r²SCAN predicts that Be2SiO4 (R-3) has an electronic part of the relative permittivity (εel) of 2.74, a minimum optical vibrational frequency of 162 cm-1, a frequency of the highest optical mode at the Γ point (LO–TO splitting included) of 1122 cm-1 and a 1/ε∞ − 1/ε_0 of 0.196. r²SCAN gives Ba3Al2As4 (barium aluminum arsenide) (Pnma, no. 62) a static εr of 18.4. r²SCAN gives BaPdP (P-6m2) a magnetic moment per atom of 0.00 μB/atom. r²SCAN predicts that La2Mg3Zn (P63/mmc) (remark: the magnetic order is undecided) has a maximum local magnetic moment of 0.10 μ_B, a μ_0M_s of 0.04 T, a modulus of the electron spin polarization P(EF) of 7 % and an E(lowest non-FM order) − E(FM) of 2.6 meV per magnetic atom.